Calculated properties

r2SCAN run on Na3SbO3 (#217), (100) surface plane, outermost layer Na, subsurface 2 Na finished: onset of empty surface states below the bulk CB edge = 0.22 eV, tensile surface stress τ averaged over in-plane directions = 0.4 N/m
r2SCAN+U run on magnesium manganese oxide (Mg4MnO5) (#12), (101) surface plane, outermost layer Mg4MnO5, subsurface Mg4MnO5 finished: onset of empty surface states below the bulk CB edge = 0.95 eV, tensile surface stress τ averaged over in-plane directions = 3.6 N/m
r2SCAN run on KAs4O6(N3) (#191), (10-10) surface plane, outermost layer half a plane of O, subsurface 2 As finished: onset of empty surface states below the bulk CB edge = 0.97 eV, tensile surface stress τ averaged over in-plane directions = -0.2 N/m
r2SCAN run on Ag2Pd(NO2)4 (#14), (010) surface plane, outermost layer Ag, subsurface O (out of NO2), O, NO (out of NO2), N, O and Pd finished: onset of empty surface states below the bulk CB edge = 0.35 eV, tensile surface stress τ averaged over in-plane directions = -0.3 N/m
r2SCAN+U run on sodium iron fluoride (NaFeF3) (#63), (130) surface plane, outermost layer NaF, subsurface 2 F finished: onset of empty surface states below the bulk CB edge = 0.34 eV, tensile surface stress τ averaged over in-plane directions = 1.0 N/m
r2SCAN run on aluminum titanium niobium oxide (AlTiNbO6) (#102), (110) surface plane, outermost layer 3 O, subsurface Al2Ti2Nb2O6 finished: onset of empty surface states below the bulk CB edge = 0.16 eV, tensile surface stress τ averaged over in-plane directions = 1.0 N/m
r2SCAN run on KNaGdNbO5 (#129), (001) surface plane, outermost layer half a plane of K, subsurface O finished: onset of empty surface states below the bulk CB edge = 0.54 eV, tensile surface stress τ averaged over in-plane directions = 0.0 N/m
r2SCAN+U run on CrMoO4F (#129), (001) surface plane, outermost layer CrO4F, subsurface 2 Mo finished: onset of empty surface states below the bulk CB edge = 0.69 eV, tensile surface stress τ averaged over in-plane directions = 1.1 N/m
r2SCAN run on strontium palladium oxide (Sr4PdO6) (#167), (11-20) surface plane, outermost layer 2 Sr, subsurface 2 O finished: onset of empty surface states below the bulk CB edge = 0.14 eV, tensile surface stress τ averaged over in-plane directions = 0.7 N/m
r2SCAN+rVV10 run on C20H12FeN8Pd (#2), (-111) surface plane, outermost layer H, subsurface H (out of CH), half a plane of N, half a plane of C, C, half a plane of N, C (out of CH), CH2 and C finished: onset of empty surface states below the bulk CB edge = 0.17 eV, tensile surface stress τ averaged over in-plane directions = 0.1 N/m
r2SCAN run on barium copper tungsten oxide (Ba2CuWO6) (#139), (001) surface plane, outermost layer half a plane of Ba, subsurface O finished: onset of empty surface states below the bulk CB edge = 0.16 eV, tensile surface stress τ averaged over in-plane directions = 1.1 N/m
r2SCAN+U run on potassium sodium molybdenum fluoride (K2NaMoF6) (#225), (210) surface plane, outermost layer half a plane of K2F2, subsurface NaMoF4 finished: onset of empty surface states below the bulk CB edge = 1.82 eV, tensile surface stress τ averaged over in-plane directions = 0.3 N/m
r2SCAN run on Ag2P2O7 (#12), (110) surface plane, outermost layer 2 O, subsurface Ag finished: onset of empty surface states below the bulk CB edge = 0.39 eV, tensile surface stress τ averaged over in-plane directions = 1.5 N/m
r2SCAN run on strontium chromium nitride (Sr2CrN3) (#2), (110) surface plane, outermost layer Sr, subsurface 2 N (remark: The ionisation energy lies outside the usual range, so it may be wrong) finished: onset of empty surface states below the bulk CB edge = 0.51 eV, tensile surface stress τ averaged over in-plane directions = 0.5 N/m
r2SCAN run on Eu2GeB2O8 (#60), (100) surface plane, outermost layer O, subsurface B finished: onset of empty surface states below the bulk CB edge = 0.17 eV, tensile surface stress τ averaged over in-plane directions = 2.2 N/m
r2SCAN+U run on MnFeSi2O6 (#15), (001) surface plane, outermost layer O, subsurface O and O finished: onset of empty surface states below the bulk CB edge = 0.52 eV, tensile surface stress τ averaged over in-plane directions = 3.4 N/m
r2SCAN+rVV10 run on cesium aluminum arsenide (Cs3AlAs2) (#14), (10-1) surface plane, outermost layer Cs, subsurface Cs and 2 Cs finished: onset of empty surface states below the bulk CB edge = 0.29 eV, tensile surface stress τ averaged over in-plane directions = 0.3 N/m
r2SCAN run on NaPTeO5 (#2), (001) surface plane, outermost layer O, subsurface Na finished: onset of empty surface states below the bulk CB edge = 0.33 eV, tensile surface stress τ averaged over in-plane directions = -0.2 N/m
r2SCAN run on mercury tungsten oxide (HgWO4) (#15), (110) surface plane, outermost layer half a plane of Hg, subsurface O finished: onset of empty surface states below the bulk CB edge = 0.13 eV, tensile surface stress τ averaged over in-plane directions = 1.1 N/m
r2SCAN run on potassium sodium thorium fluoride (KNaThF6) (#147), (10-10) surface plane, outermost layer F, subsurface half a plane of Na and F finished: onset of empty surface states below the bulk CB edge = 0.21 eV, tensile surface stress τ averaged over in-plane directions = 0.0 N/m
r2SCAN run on calcium manganese nitride (Ca3MnN3) (#63), (111) surface plane, outermost layer Ca, subsurface Ca and N finished: onset of empty surface states below the bulk CB edge = 0.10 eV, tensile surface stress τ averaged over in-plane directions = 0.2 N/m
r2SCAN run on Ca2O(SO4) (#12), (20-1) surface plane, outermost layer 2 O, subsurface S finished: onset of empty surface states below the bulk CB edge = 0.42 eV, tensile surface stress τ averaged over in-plane directions = 0.4 N/m
r2SCAN run on sodium gallium sulfide (Na3GaS3) (#14), (10-2) surface plane, outermost layer Na, subsurface Na and 2 S finished: onset of empty surface states below the bulk CB edge = 0.20 eV, tensile surface stress τ averaged over in-plane directions = 0.1 N/m
r2SCAN+U run on LiCeP4O12 (C2/c), (001) surface, ending in O (out of PO2) over O, PO (out of PO2) and PO finished: onset of empty surface states below the bulk CB edge = 0.23 eV, tensile surface stress τ averaged over in-plane directions = 0.3 N/m